{"formula": "CaZrPI", "sg": "R3m, rhombohedral", "xc": "MACE-MPA-0 (machine-learned potential)", "Hill shear modulus [GPa]": 25.00, "polycrystalline Young's modulus (Hill) [GPa]": 62.80, "elastic constant C11 [GPa]": 79.97, "elastic constant C12 [GPa]": 16.40, "elastic constant C13 [GPa]": 29.28, "elastic constant C33 [GPa]": 76.67}
{"formula": "Rh8Ge", "sg": "I4/mmm", "xc": "PET-MAD-S 1.6 (machine-learned potential)", "Hill shear modulus [GPa]": 97.11, "polycrystalline Young's modulus (Hill) [GPa]": 255.1, "elastic constant C11 [GPa]": 386.6, "elastic constant C12 [GPa]": 114.4, "elastic constant C13 [GPa]": 183.4, "elastic constant C33 [GPa]": 315.7}
{"formula": "RuCoSi4", "sg": "R-3m, rhombohedral", "xc": "PET-OMat-S (machine-learned potential)", "Hill shear modulus [GPa]": 47.14, "polycrystalline Young's modulus (Hill) [GPa]": 128.2, "elastic constant C11 [GPa]": 198.8, "elastic constant C12 [GPa]": 111.8, "elastic constant C13 [GPa]": 130.4, "elastic constant C33 [GPa]": 244.3}
{"formula": "Hg2STe", "sg": "Pmc21", "xc": "r2SCAN", "Hill shear modulus [GPa]": 12.11, "polycrystalline Young's modulus (Hill) [GPa]": 33.39, "Poisson's ratio (Hill)": 0.379, "longitudinal wave speed cL in a polycrystal [km/s]": 2.857, "transverse elastic wave velocity in the polycrystal [km/s]": 1.262, "Debye temperature (elastic) [K]": 135.6}
{"formula": "Hg3ZnS2Se2", "sg": "P3m1, trigonal", "xc": "MACE-MPA-0 (machine-learned potential)", "Hill shear modulus [GPa]": 12.86, "polycrystalline Young's modulus (Hill) [GPa]": 35.13, "elastic constant C11 [GPa]": 57.03, "elastic constant C12 [GPa]": 36.45, "elastic constant C13 [GPa]": 31.15, "elastic constant C33 [GPa]": 85.69}
{"formula": "Pb2Ge3Se5", "sg": "R-3m, rhombohedral", "xc": "PET-MAD-S 1.6 (machine-learned potential)", "Hill shear modulus [GPa]": 31.41, "polycrystalline Young's modulus (Hill) [GPa]": 79.12, "elastic constant C11 [GPa]": 94.16, "elastic constant C12 [GPa]": 27.95, "elastic constant C13 [GPa]": 41.49, "elastic constant C33 [GPa]": 83.23}
{"formula": "MnNi6Cd", "sg": "P-6m2, hexagonal", "xc": "PET-OMat-S (machine-learned potential)", "Hill shear modulus [GPa]": 59.39, "polycrystalline Young's modulus (Hill) [GPa]": 158.0, "elastic constant C11 [GPa]": 232.2, "elastic constant C12 [GPa]": 124.0, "elastic constant C13 [GPa]": 101.1, "elastic constant C33 [GPa]": 280.1}
{"formula": "Co4AgIr", "sg": "P4/mmm, tetragonal", "xc": "PET-OMat-S (machine-learned potential)", "Hill shear modulus [GPa]": 81.47, "polycrystalline Young's modulus (Hill) [GPa]": 208.6, "elastic constant C11 [GPa]": 307.8, "elastic constant C12 [GPa]": 74.80, "elastic constant C13 [GPa]": 119.3, "elastic constant C33 [GPa]": 194.7}
{"formula": "Sc3PtAu2", "sg": "P4/mmm, tetragonal", "case": "on the lattice of Sc3PtNi2", "xc": "MACE-MPA-0 (machine-learned potential)", "Hill shear modulus [GPa]": 51.67, "polycrystalline Young's modulus (Hill) [GPa]": 144.0, "elastic constant C11 [GPa]": 260.4, "elastic constant C12 [GPa]": 209.4, "elastic constant C13 [GPa]": 207.4, "elastic constant C33 [GPa]": 264.4}
{"formula": "AuYO2", "sg": "R-3m, rhombohedral", "xc": "SevenNet-l3i5 (machine-learned potential)", "Hill shear modulus [GPa]": 23.53, "polycrystalline Young's modulus (Hill) [GPa]": 65.98, "highest Γ-point phonon frequency of the simulation cell [cm⁻¹]": 603.6, "Poisson's ratio (Hill)": 0.402, "longitudinal wave speed cL in a polycrystal [km/s]": 4.311, "transverse elastic wave velocity in the polycrystal [km/s]": 1.745}
{"formula": "ZnIn2S2TeSe", "sg": "P1", "xc": "SevenNet-l3i5 (machine-learned potential)", "Hill shear modulus [GPa]": 15.04, "polycrystalline Young's modulus (Hill) [GPa]": 38.64, "Poisson's ratio (Hill)": 0.285, "longitudinal wave speed cL in a polycrystal [km/s]": 3.257, "transverse elastic wave velocity in the polycrystal [km/s]": 1.786, "Debye temperature (elastic) [K]": 194.2}
{"formula": "Sc2Si4O11", "sg": "P-1, triclinic", "xc": "MACE-MPA-0+D3(BJ) (machine-learned potential)", "Hill shear modulus [GPa]": 33.03, "polycrystalline Young's modulus (Hill) [GPa]": 86.56, "Poisson's ratio (Hill)": 0.310}
{"formula": "V4CrRu3", "sg": "P4/mmm, tetragonal", "xc": "PET-OMat-S (machine-learned potential)", "Hill shear modulus [GPa]": 96.07, "polycrystalline Young's modulus (Hill) [GPa]": 253.4, "elastic constant C11 [GPa]": 378.4, "elastic constant C12 [GPa]": 155.2, "elastic constant C13 [GPa]": 164.7, "elastic constant C33 [GPa]": 370.3}
{"formula": "Be4Mg2SeTe5", "sg": "Cm, monoclinic", "xc": "PET-OMAD-S (machine-learned potential)", "Hill shear modulus [GPa]": 23.32, "polycrystalline Young's modulus (Hill) [GPa]": 60.55, "Poisson's ratio (Hill)": 0.298, "longitudinal wave speed cL in a polycrystal [km/s]": 4.234, "transverse elastic wave velocity in the polycrystal [km/s]": 2.270, "Debye temperature (elastic) [K]": 259.8}
{"formula": "Mg3Sn2Se2Te3", "sg": "C2/m, monoclinic", "xc": "PBEsol", "Hill shear modulus [GPa]": 27.30, "polycrystalline Young's modulus (Hill) [GPa]": 69.38, "Poisson's ratio (Hill)": 0.271, "longitudinal wave speed cL in a polycrystal [km/s]": 3.995, "transverse elastic wave velocity in the polycrystal [km/s]": 2.240}
{"formula": "Y5Mn3Sb8", "sg": "R-3m, rhombohedral", "xc": "MACE-MPA-0 (machine-learned potential)", "Hill shear modulus [GPa]": 23.71, "polycrystalline Young's modulus (Hill) [GPa]": 60.42, "elastic constant C11 [GPa]": 77.82, "elastic constant C12 [GPa]": 24.87, "elastic constant C13 [GPa]": 33.70, "elastic constant C33 [GPa]": 61.76}
{"formula": "Au3SiTe4", "sg": "I-42m, tetragonal", "xc": "PET-OMat-S (machine-learned potential)", "Hill shear modulus [GPa]": 15.16, "polycrystalline Young's modulus (Hill) [GPa]": 41.41, "elastic constant C11 [GPa]": 64.38, "elastic constant C12 [GPa]": 45.46, "elastic constant C13 [GPa]": 45.33, "elastic constant C33 [GPa]": 63.45}
{"formula": "Ca2MgPd4Al3", "sg": "P-4m2, tetragonal", "xc": "MACE-MPA-0 (machine-learned potential)", "Hill shear modulus [GPa]": 19.86, "polycrystalline Young's modulus (Hill) [GPa]": 54.44, "elastic constant C11 [GPa]": 96.99, "elastic constant C12 [GPa]": 43.05, "elastic constant C13 [GPa]": 65.59, "elastic constant C33 [GPa]": 92.08}
{"formula": "Mn2Nb2Cr3Ru", "sg": "Pmmm, orthorhombic", "xc": "MACE-MPA-0 (machine-learned potential)", "Hill shear modulus [GPa]": 81.23, "polycrystalline Young's modulus (Hill) [GPa]": 215.2, "Poisson's ratio (Hill)": 0.325, "longitudinal wave speed cL in a polycrystal [km/s]": 6.223, "transverse elastic wave velocity in the polycrystal [km/s]": 3.169, "Debye temperature (elastic) [K]": 436.7}
{"formula": "Cu13Co2", "sg": "C2/m, monoclinic", "xc": "EAM (force field)", "Hill shear modulus [GPa]": 51.70, "polycrystalline Young's modulus (Hill) [GPa]": 137.4, "Poisson's ratio (Hill)": 0.329, "longitudinal wave speed cL in a polycrystal [km/s]": 4.769, "transverse elastic wave velocity in the polycrystal [km/s]": 2.409, "Debye temperature (elastic) [K]": 353.9}
{"formula": "ZrNb2Si2C5", "sg": "P3m1", "case": "P3m1 order with 30% unlike pairs", "xc": "PET-OMat-S (machine-learned potential)", "Hill shear modulus [GPa]": 50.69, "polycrystalline Young's modulus (Hill) [GPa]": 138.4, "elastic constant C11 [GPa]": 274.8, "elastic constant C12 [GPa]": 104.9, "elastic constant C13 [GPa]": 116.7, "elastic constant C33 [GPa]": 322.0}
{"formula": "Cs2NaSbBr6", "sg": "Fm-3m, cubic", "xc": "r2SCAN", "Hill shear modulus [GPa]": 9.73, "polycrystalline Young's modulus (Hill) [GPa]": 24.71, "elastic constant C11 [GPa]": 37.08, "elastic constant C12 [GPa]": 8.27, "elastic constant C44 [GPa]": 7.45}
{"formula": "Pt2P", "sg": "P4/mmm", "xc": "MACE-MPA-0 (machine-learned potential)", "Hill shear modulus [GPa]": 32.87, "polycrystalline Young's modulus (Hill) [GPa]": 92.70, "highest Γ-point phonon frequency of the simulation cell [cm⁻¹]": 199.9, "Poisson's ratio (Hill)": 0.410, "longitudinal wave speed cL in a polycrystal [km/s]": 3.848, "transverse elastic wave velocity in the polycrystal [km/s]": 1.504}
{"formula": "TiNi2", "sg": "Fd-3m, cubic", "xc": "MACE-MPA-0 (machine-learned potential)", "Hill shear modulus [GPa]": 80.18, "polycrystalline Young's modulus (Hill) [GPa]": 209.1, "elastic constant C11 [GPa]": 254.2, "elastic constant C12 [GPa]": 139.7, "elastic constant C44 [GPa]": 100.5, "Poisson's ratio (Hill)": 0.304}